Compound  Case  Theory  Result
the transition state of the gas-phase ligand exchange Nb((CH3)3CN)(N(CH3)2)3 + BH3 → NbH((CH3)3CN)(N(CH3)2)2 + BH2N(CH3)2  singlet path, step 2 of 2  ωB97X-D3(BJ)  B–N separation for the bond created by the reaction 1.41 angstrom; bond order (Mayer) of the B–N bond formed on going from reactants to products 1.31
first activated complex in the rupture of the B-N bond of the SiBN model cluster B(OH)2-NHSiH3 by H2O in aqueous medium  3 further explicit waters, in pure water, associative path; at this point: B-O forms  B3LYP-D4/C-PCM  B–N distance to the leaving group 1.481 angstrom; absolute value of the imaginary frequency 208 cm-1; forming B–O bond distance 1.939 angstrom; bond angle between the attacking and departing groups 102 °
gaseous [B(NEt2)3]2  -  PBE0-D3(BJ)  interatomic distance between the central boron atom and the nitrogen atom of the ligand 1.440 angstrom; IAO atomic charge at the B centre 0.34 e; net atomic charge of the central boron atom by Bader partitioning 2.24 e; spacing between the two central atoms 5.595 angstrom
transition state of the gas-phase ligand exchange Rh(Me-amd)(CO)2 + BH3 → RhH(CO)2 + BH2N(C(CH3)(NCH3))(CH3)  singlet path, step 2 of 2; Me-amd: N,N'-dimethylacetamidinate  ωB97X-D3(BJ)  B–N separation for the bond created by the reaction 1.42 angstrom; bond order (Mayer) of the B–N bond formed on going from reactants to products 1.25
first TS in the B-N bond-breaking reaction of HF2⁻(aq) with the SiBN model cluster B(OH)2-NHSiH3  3 further explicit waters, etchant at 1 mol/L, associative path; at this point: B-F forms and H transfer  B3LYP-D4/C-PCM  B–N distance to the leaving group 1.451 angstrom; absolute value of the imaginary frequency 244 cm-1; forming B–F bond distance 1.986 angstrom; bond angle between the attacking and departing groups 102 °
the intermediate in the aqueous cleavage of the B-N bond of B(OH)2-NHBH2 (a cluster model of boron nitride) by water  3 further explicit waters, in pure water, associative path; at this point: adduct  B3LYP-D4/C-PCM  B–N distance to the leaving group 1.515 angstrom
second intermediate in the aqueous cleavage of the B-N bond of B(OH)2-NHSiH3 (a cluster model of SiBN) by F⁻  3 further explicit waters, etchant at 1 mol/L, associative path; at this point: adduct  B3LYP-D4/C-PCM  B–N distance to the leaving group 1.640 angstrom; d(B–F) of the new bond 1.435 angstrom; angle between the newly formed bond and the leaving-group bond 106 °
third transition state in the aqueous cleavage of the B-N bond of B(OH)2-NHSiH3 (a cluster model of SiBN) by water  3 further explicit waters, in pure water, associative path; at this point: B-N breaks  B3LYP-D4/C-PCM  B–N distance to the leaving group 2.120 angstrom; absolute value of the imaginary frequency 255 cm-1
second intermediate in the aqueous cleavage of the B-N bond of B(OH)2-NHB(NH2)2 (a cluster model of boron nitride) by OH⁻  3 further explicit waters, etchant at 1 mol/L, associative path; at this point: adduct  B3LYP-D4/C-PCM  B–N distance to the leaving group 1.700 angstrom